Calculated properties

[GGA-PBEsol] Li2NiO3(010) surface (space group C2/m), slab thickness = 12.6 Å: surface energy γ = 2.45 J/m²